Q: What does r²SCAN give for Sr3Ga3Ge2SbO14 (space group P321)?
A: The mean phonon frequency ⟨ω⟩ for Sr atoms is 131 cm-1, the mean phonon frequency ⟨ω⟩ for Ga atoms is 249 cm-1, the mean phonon frequency ⟨ω⟩ for Ge atoms is 301 cm-1, the mean phonon frequency ⟨ω⟩ for Sb atoms is 242 cm-1 and the mean phonon frequency ⟨ω⟩ for O atoms is 458 cm-1.